* PtSn4 [P4/nbm]: r2SCAN a 6.510 Å, lattice constant c 5.670 Å, mass density 9.257 g/cm^3, average nearest-neighbor distance 2.814 Å, closest atom–atom distance 2.814 Å
* In2Ga3Al3N8 [R3m]: r2SCAN a 3.012 Å, lattice constant c 59.55 Å
* In6GaAs3Sb4 [P1], phosphorus-on-arsenic substitution (next to 1 Ga and 3 In), 1 out of 6: HSE03 computed gap between the highest occupied and lowest unoccupied levels 0.000 eV
* GaAl4AsSb4 [Imm2]: r2SCAN+SOC (remark: doubtful: it includes the strain energy of another functional's geometry) heat of formation -0.30 eV/atom
* Au3Zn13 [Amm2], neutral zinc vacancy defect (site 3 of 7), supercell of 32 atoms, under gold-rich conditions: r2SCAN formation energy 0.07 eV
* PtPd3 [P-6m2]: HSE12s mean density of states in a window of roughly ±0.4 eV centred on EF 1.244 states/eV per atom
* GdPd4In [F-43m]: PBEsol heat of formation -0.68 eV/atom
* Sr2LuNbO6 [P21/c], (010) slab, 8.7 Å thick film: PBEsol VBM depth below vacuum 5.64 eV
* Ba6PN2 [P-1], neutral barium vacancy defect (next to 3 N), simulation box of 36 atoms: r2SCAN mean density of states in a window of roughly ±0.4 eV centred on EF 0.409 states/eV per atom
* V4Pt [R-3m]: PBEsol V/N 13.2 Å^3/atom
* Fr2GeAs2 [C2/c], neutral arsenic vacancy defect, simulation box of 30 atoms: HSE06 computed gap between the highest occupied and lowest unoccupied levels 0.588 eV, total spin moment per cell 1 Bohr magnetons, largest single-site spin moment (m_max) 0.162 Bohr magnetons
* CoPt5 [Amm2], neutral interstitial oxygen atom, simulation box of 36 atoms: HSE06 largest single-site spin moment (m_max) 2.517 Bohr magnetons